Computed values

r2SCAN gives tetragonal TaNbCo2Ag4 [P-4m2, tetragonal] a DOS within ~0.2 eV of EF of 0.955 states/eV per atom.

rVV10 gives triclinic C6H8B2Te4 [P-1, triclinic] (at 0.5 GPa) a directionally averaged hole effective mass (harmonic mean) of 1.018 m_0.